Calculated properties

compound & space group & case & method & average volume per atom [Å³/atom] \\
\hline
CaMg$_5$As$_4$ & No. 164 & biaxial ε$_∥$ = -1.5%, (10$\bar{1}$0) plane & r2SCAN+rVV10 & 21.6 \\
ordered KCl$_{0.5}$Br$_{0.5}$ & No. 166 & - & PBEsol+D3(BJ) & 30.5 \\